crystal & space group & system & method & remark & result & measured \\
\hline
Cu$_2$CdTiTe$_4$ & P$\bar{4}$2m & - & r2SCAN & - & enthalpy of formation -0.51 eV atom⁻¹ & - \\
Ir2BeSi & Fm-3m & - & r2SCAN & - & V/N 11.8 Å³ per atom & - \\
Tl$_4$Al$_3$Ge$_3$O$_{12}$Cl & P6$_3$ & - & r2SCAN & - & magnetic moment 0.00 Bohr magnetons per atom & - \\
Ba$_2$MgH$_6$ & P$\bar{3}$m1 & - & HSE06 & - & theoretical lowest direct bandgap 3.97 eV & - \\
Li2ZnMo2N4 & P63mc & - & r2SCAN & - & V/N 9.2 Å³ per atom & - \\
Lu3H4Br2 & P-3m1 & - & r2SCAN+rVV10, from the optical spectrum & - & ω$_p$,intra 2.34 eV & - \\
PbPd(CN)4 & P2/c & - & r2SCAN+rVV10 & - & magnetic moment 0.00 Bohr magnetons per atom & - \\
FeAsS (iron arsenic sulfide) & P2$_1$/c & temperature: 300 & Boltzmann equation in PET-MAD, on a structure that the potential relaxed and DFT didn't & - & average phonon thermal conductivity at 300 K from Boltzmann transport with an ML potential 28.98 W m⁻¹ K⁻¹; κ$_{ph}$ at 300 K along the most thermally conductive direction, from the BTE using a machine learning potential (MLP) 30.65 W m⁻¹ K⁻¹; phonon thermal conductivity κ$_{ph}$ in the direction where it is lowest, from the Boltzmann equation with an ML potential at 300 K 26.39 W m⁻¹ K⁻¹; ratio of maximum to minimum directional lattice thermal conductivity at 300 K from the Boltzmann transport equation with a machine learning interatomic potential 1.16; average isotopically pure lattice thermal conductivity at 300 K (BTE, machine-learning potential) 29.31 W m⁻¹ K⁻¹; mean relative phonon linewidth at 300 K (BTE, machine-learning potential) 0.3 % & - \\
PdCuBe2 & Fm-3m & - & r2SCAN & - & ρ 7.47 g/cm^3; energy above the convex hull of competing phases 21 meV atom⁻¹; atomisation energy per atom 4.22 eV atom⁻¹; density of states at the Fermi energy 0.29 per eV per atom & - \\
LiTaOF4 & Pnma & - & r2SCAN & - & enthalpy of formation -3.39 eV atom⁻¹ & - \\
Na3AlF6 & R-3 & - & r2SCAN & - & enthalpy of formation -3.39 eV atom⁻¹ & Na3AlF6 (P21/c): formation enthalpy = -3305.4 kJ/mol (298 K) \\
Y$_3$GeC & Pm$\bar{3}$m & - & r2SCAN, for the best-conducting or the mean polarisation & - & threshold energy for interband transitions to give ε″ = 1 (most conductive or averaged polarisation) 0.52 eV & - \\
Sn$_2$Sb$_{12}$P$_7$ & P$\bar{3}$ & - & r2SCAN & - & magnetic moment 0.00 Bohr magnetons per atom & - \\
Na$_6$SnSb & P$\bar{6}$m2 & - & r2SCAN & - & ρ 2.61 g/cm^3; energy above the convex hull of competing phases 34 meV atom⁻¹; atomisation energy per atom 1.90 eV atom⁻¹; density of states at the Fermi energy 0.38 per eV per atom & - \\
MgTeCl$_6$ & R3 & - & r2SCAN+rVV10 with independent particles and G0W0's gap, where absorption reaches 1 per μm & by direct transitions alone, 0.06 eV above the indirect gap & photon energy at which the absorption coefficient reaches 1 μm⁻¹ 5.02 eV & - \\
Th$_2$Bi & I4/mmm & - & linear response in r2SCAN & - & EPC constant λ calculated with r2SCAN 0.37 & - \\